DFT results

With DFT-PBEsol, we obtain for Cd2NaRbP2 (space group P4mm) an elastic stiffness c33 of 27.45 GPa, an elastic stiffness c44 of 10.26 GPa, an isotropic Poisson ratio (VRH) of 0.264, an aggregate compressional wave velocity VP of 3.283 km s⁻¹, a shear sound speed (polycrystalline) of 1.860 km s⁻¹ and a Debye temperature from elastic constants of 210.0 K.